Simulation summary

Within DFT (r2SCAN), dissolved Cd in titanium monosilicide (TiSi) in Pnma, No. 62 (element-rich limits at μ$_{i}$ = μ$_{i}$(pure element) or where a vacancy formation energy reaches zero, other compounds neglected) (remark: this method missed its lab check; this route is in doubt) is found to have an equilibrium activation energy for diffusion by the Si vacancy mechanism, relative to its most stable site (Ti-rich limit) of 4.25 eV and an equilibrium E$_{a}$ for Si-vacancy-assisted diffusion from the ground-state site, Si-rich of 6.17 eV.
Dissolved Zn in zirconium disilicide (ZrSi$_{2}$) in Cmcm, No. 63 (element-rich limits at μ$_{i}$ = μ$_{i}$(pure element) or where a vacancy formation energy reaches zero, other compounds neglected) was studied in RPBE on r2SCAN geometries (remark: the same calculation in r2SCAN missed its lab check), where its equilibrium activation energy for diffusion by the Si vacancy mechanism, relative to its most stable site (Zr-rich limit) equals 1.33 eV and its equilibrium E$_{a}$ for Si-vacancy-assisted diffusion from the ground-state site, Si-rich equals 2.16 eV.
Dissolved Ir in tantalum disilicide (TaSi$_{2}$) in P6$_{2}$22, No. 180 (element-rich limits at μ$_{i}$ = μ$_{i}$(pure element) or where a vacancy formation energy reaches zero, other compounds neglected) was studied in DFT (r2SCAN) (remark: this method missed its lab check), where its equilibrium activation energy for diffusion by the Si vacancy mechanism, relative to its most stable site (Ta-rich limit) equals 1.92 eV and its equilibrium E$_{a}$ for Si-vacancy-assisted diffusion from the ground-state site, Si-rich equals 3.53 eV.
Within PBEsol on r2SCAN geometries, dissolved Be in cobalt disilicide (CoSi$_{2}$) in Fm$\bar{3}$m, No. 225 (element-rich limits at μ$_{i}$ = μ$_{i}$(pure element) or where a vacancy formation energy reaches zero, other compounds neglected) (remark: the same calculation in r2SCAN missed its lab check; this route is in doubt) is found to have an equilibrium activation energy for diffusion by the Si vacancy mechanism, relative to its most stable site (Co-rich limit) of 3.20 eV and an equilibrium E$_{a}$ for Si-vacancy-assisted diffusion from the ground-state site, Si-rich of 5.51 eV.